At the CCSD(T)//ωB97X-D3(BJ) level, gaseous SiMe2(NHSiMe3) (name: dimethyl(trimethylsilylamido)silicon) (remark: not checked against measurements) shows a vertical ionization energy of 6.60 eV, an IE_ad of 5.45 eV, an electron affinity at the fixed neutral geometry of 0.30 eV, an adiabatic electron affinity (AEA) of 1.09 eV and a vertical photodetachment energy of the anion of 1.83 eV.

According to DFT (r2SCAN), the Σ99 (771)[1-10] STGB in FCC iridium has a distance from the centre of the largest interstitial void to the nearest atomic nucleus of 2.09 angstrom.

According to r2SCAN on r2SCAN+rVV10 geometries, a free-standing (100) slab of antipolar orthorhombic (Pbca) Hf<sub>0.5</sub>Zr<sub>0.5</sub>O<sub>2</sub> with 8 cation layers (indexed on a 10.0 × 5.2 × 5.1 Å cell, Hf and Zr in alternate planes, bare) (remark: not checked against measurements) has a surface energy per unit area (mean of both faces) of 2.0 J/m2, a total energy relative to the bulk m-phase (P21/c) of 451.3 meV per cation, a bulk energy of the parent phase with respect to monoclinic P21/c bulk of 40.9 meV per cation and an absolute vacuum-level difference between the two surfaces of 0.00 eV.

According to CCSD(T)//ωB97X-D3(BJ), cleavage of the WO<sub>2</sub>–OH bond in gas-phase WO<sub>2</sub>(OH) (remark: not checked against measurements) has a dissociation energy at 0 K of 5.22 eV.

According to rev-vdW-DF2//r2SCAN+rVV10, the reaction MoOF4 → MoOF3* + F* (opening one of the surface's Si-N bonds) on amorphous Si3N4 with 4.3 NH2 and 4.3 NH per nm² (1.16 nm² cell) (remark: r2SCAN+rVV10 missed its lab check on barriers; its edge-sharing tetrahedra may be unusually reactive; one patch of a glass that a learned potential made; the slab has a lower form) has an apparent activation energy relative to the separated reactants of -0.67 eV.

At the hybrid DFT (HSE06) level, Os on Hf's site in monoclinic HfO2 (P21/c) (in its lowest form at each charge) (remark: not checked against measurements) shows a relaxation volume for q = -1, E<sub>F</sub> at the VBM of 0.5 Å3 and a relaxation volume in charge state -1 with the Fermi level at the conduction band minimum of 0.5 Å3.

At the ωB97M-V/SMD//B3LYP-D4 with no outer waters level, [HfCl<sub>2</sub>(H<sub>2</sub>O)<sub>5</sub>]²⁺(aq) (distorted pentagonal bipyramidal, singlet) shows an energy of the highest occupied molecular orbital of -10.806 eV, a lowest virtual orbital energy ε<sub>L</sub> (possibly a diffuse state) of 0.281 eV, a ΔG<sub>solv</sub> (implicit solvent) of -1034.1 kJ/mol and a dipole moment about the center of mass of 20.29 D.

At the HSE06 on r2SCAN geometries level, an In atom (with a share of the trapped electrons; neighbours O at 2.16, 2.17, 2.32 and 2.39 Å; nearest metal Ga at 2.64 Å; 2.59 Å from the defect) at an O vacancy holding one H (charge -1; as H on metal; the missing O was bonded to 2 Ga and 1 Zn; nearest metals Ga at 2.0 Å, Ga at 2.2 Å, In at 2.6 Å, Zn at 2.6 Å and Ga at 3.3 Å) in low-density a-InGaZnO<sub>4</sub> model with ρ = 5.24 g·cm⁻³ (remark: such values missed their lab check, which had only other elements; a learned potential made the glass; it may ionize in a larger cell; metals trap two of the electrons, and in HSE06 such forms are almost never as stable as charge +1) shows a QCC C_Q for In-115 of -271 MHz and an electric field gradient asymmetry parameter of 0.61.